Calculated properties

Within r²SCAN, ordered Hf0.5Zr1.5SnN [P3m1] is found to have a shortest Hf–N distance of 2.23 Å, a shortest Zr–N distance of 2.28 Å, a shortest Hf–Sn distance of 3.04 Å and a shortest Zr–Sn distance of 3.06 Å.

Within r2SCAN+rVV10, Sr3Pd2Sb4 [C2/m] is found to have a C44 of 24.8 GPa, a C55 of 36.4 GPa, a C66 of 21.4 GPa, a C15 of -15.2 GPa, a C25 of -19.0 GPa and a C35 of -17.2 GPa.

Within r²SCAN, Sr2FeScAsO3 [P4/nmm] is found to have an E(VB) − E(VB−1) in the spin channel of the valence-band maximum of 0.58 eV.

ScW2Mo3 [P4/mmm] was studied in r²SCAN, where its bare plasma frequency ω_pl equals 5.17 eV, its Fermi-surface rms average of v_F equals 4.80 ×10⁵ m/s, its bulk resistivity × electron mean free path equals 9.59 ×10⁻¹⁶ Ω m², its minimum plasma frequency equals 3.65 eV, its maximum plasma frequency equals 5.79 eV and its ρ_0λ along the best axis equals 7.78 ×10⁻¹⁶ Ω m².